Calculated properties

Task: estimate the BEEF-vdW result for LaGaOSe2 (space group Pca2_1).
Answer: calculated direct band gap 1.821 eV

Task: estimate the BEEF-vdW result for YPt2Cu (space group I4/mmm).
Answer: average volume per atom 17.6 Å³ per atom

Task: estimate the TASK result for SnPbScI7 (space group Cm) (remark: doubtful).
Answer: m_e* 1.61 m_0

Q: What does DFT-r2SCAN give for Ca3Zn5S7Se (space group P3m1)?
A: The theoretical density is 3.275 g/cm3, the mean distance to the closest neighbouring atom is 2.425 Å, the length of lattice vector a is 4.017 Å, the c-axis length is 27.22 Å and the Ca-site bond length averaged over the 4 nearest neighbours is 2.645 Å.

Q: What does DFT-r2SCAN give for MnVF6 (space group R-3)?
A: The enthalpy of formation is -3.08 eV/atom.

Task: estimate the optB88-vdW result for TaPd5 (space group Cmmm) ((010)-plane biaxial strain: +1.6%).
Answer: density of states N(E) averaged over approximately E_F ± 0.2 eV 0.532 states/eV per atom

Task: estimate the DFT-PBEsol result for LiBeN (space group P6_3/mmc).
Answer: wavenumber of the lowest-lying optical phonon at the Brillouin zone centre (negative if imaginary) 206.6 cm⁻¹

Q: What does PBEsol on HSE06 bands with spin–orbit coupling give for Sc2GaN3 (space group P-3m1) ((0001)-plane biaxial strain: +1%)?
A: The direction-averaged μ_e at room temperature is 333.6 cm2/V·s, the average electron mobility in the strained plane at room temperature is 337.2 cm2/V·s, the μ_e at room temperature (⊥ strained plane) is 326.5 cm2/V·s, the hole mobility at room temperature averaged over x, y and z is 191.5 cm2/V·s, the in-plane averaged hole mobility μ_h (strained plane, T = 300 K) is 75.00 cm2/V·s and the hole mobility perpendicular to the strained plane at room temperature is 424.6 cm2/V·s.